Computed values

We ran binary-encounter-Bethe (BEB) theory on G0W0 levels//ωB97X-D3(BJ) on gaseous BBr3(NHMe2) (name: tribromo(dimethylamine)boron) (remark: not checked against measurements) and found that its k<sub>ion</sub> (Maxwellian electrons, k<sub>BT</sub> = 2 eV) is 9e-16 m³/s, its k<sub>ion</sub> (Maxwellian electrons, k<sub>BT</sub> = 3 eV) is 6.8e-15 m³/s, its k<sub>ion</sub> (Maxwellian electrons, k<sub>BT</sub> = 5 eV) is 4e-14 m³/s and its k<sub>ion</sub> (Maxwellian electrons, k<sub>BT</sub> = 10 eV) is 1.9e-13 m³/s.
We ran DD-PBE0 + transition-state theory with r2SCAN prefactors on interstitial hydrogen in amorphous indium gallium zinc oxide (In:Ga:Zn = 1:3:2) (168-atom sample no. 1) (remark: a learned potential made the glass; the activation energy is too high, to judge by measurements) and found that its defect diffusivity at 100 °C in charge state +1, as log10(D in cm²/s) is -19.4.
When the gas-phase dissociative electron attachment e⁻ + Ge(OH)(iPr-amd) → Ge(iPr-amd)⁻ (rearranged) + OH (iPr-amd: N,N'-diisopropylacetamidinato) is calculated with ωB97M-V//ωB97X-D3(BJ) (remark: not checked against measurements), the 0 K thermochemical threshold energy is 4.01 eV.
We ran HSE06 hybrid DFT on the Al<sub>Si</sub>–V<sub>O</sub> center in ZrSiO<sub>4</sub> (I4<sub>1</sub>/amd) (charge 0, spin 1/2, about Cs symmetry, nucleus: O with 1 Al at 1.71 Å and 2 Zr at 2.12 to 2.14 Å, 1.71 Å from the atom with the most spin) and found that its ¹⁷O A<sub>iso</sub> is -30.6 MHz, its electron–nuclear dipolar coupling constant T for ¹⁷O (A∥ = A<sub>iso</sub> + 2T) is -8.10 MHz, its Voronoi spin population of the atom is 0.054 electrons, its net s-electron spin within the atom's projector augmented-wave sphere is 0.004 electrons and its PAW-sphere p spin population of the atom is 0.035 electrons.
When ferroelectric orthorhombic (Pca2_1) HfO<sub>2</sub>(001) sandwiched between IrAl(110) electrodes under short-circuit conditions (8 cation planes thick, CsCl-type IrAl strained to fit the film, abrupt single-domain model, polarization counted from cubic fluorite, polarized from bottom to top, with one O moved from the film's outermost layer into the electrode at the top interface, one per 79 Å², neutral cell, planes counted from the interface that the polarization points away from) is calculated with r2SCAN+rVV10 (remark: not checked against measurements), the local band energy relative to E<sub>F</sub> in cation plane 7, with the defect minus without is -0.16 eV and the local band energy relative to E<sub>F</sub> in cation plane 8, with the defect minus without is -0.08 eV.
When an O atom (bonded to 3 Ga; 3.48 Å from the defect) at an O vacancy with one H 2.5 Å away (charge -1; as H on metal; the missing O was bonded to 3 In; the metals nearest to the vacant site are In at 1.6 Å, In at 1.9 Å, In at 2.2 Å, Ga at 3.2 Å and In at 3.5 Å) in amorphous In-Ga oxide (In:Ga = 1:1) is calculated with LAK on r2SCAN geometries (remark: such values missed their lab check; a learned potential made the glass; metals trap two of the electrons, and in HSE06 such forms are almost never as stable as charge +1), the oxygen-17 quadrupolar coupling C_Q is 5.85 MHz.
When an O atom (bonded to C and Si; one of 3 alike) of intact adsorbed (3-aminopropyl)triethoxysilane on OH-terminated m-ZrO<sub>2</sub>(-111) (4.5 bridging OH nm⁻²) (coverage 0.75 per nm²) is calculated with r2SCAN ΔSCF on r2SCAN+rVV10 geometries (remark: not checked against measurements; a bond of the surface opens), the core-level O 1s binding-energy shift (relative to O bonded to C and Si in gaseous APTES) is 0.30 eV, the initial-state part of the O 1s shift (relative to O bonded to C and Si in gaseous APTES) is 1.02 eV and the final-state (screening) part of the O 1s shift (relative to O bonded to C and Si in gaseous APTES) is -0.72 eV.
We ran r2SCAN+rVV10//rev-vdW-DF2 on CH<sub>4</sub>* ⟶ CH<sub>3</sub>* + H* on a 8.6 nm⁻² CH<sub>3</sub>-precovered, Al-terminated Al<sub>3</sub>Ti(110) surface (1.4 nm² cell) (remark: the same calculation in rev-vdW-DF2 missed its lab check on clean surfaces' barriers; the layer has a lower arrangement that the search missed; the surface itself rearranges; counts from the reactant's rearranged layer; the top may be too high, as its layer is in a higher form than the reactant's; the layer is metastable) and found that its TS energy vs. gas-phase reactant is 2.63 eV and its TS energy shift, covered minus clean surface, gas-referenced is 1.06 eV.